Formula, Method, Remark, "Adsorption energy of the adatom attached to the step from the lower terrace, free-atom reference (negative = bound) [eV]"
lone Mg adatom at a step of Au(100) whose edge runs along a close-packed row, RPBE, the same calculation in r2SCAN+rVV10 missed its lab check on metal adatoms, -2.295
single Cr adatom at an A step (with a square microfacet) of Cu(111), r2SCAN+rVV10, this method missed its lab check on metal adatoms, -3.007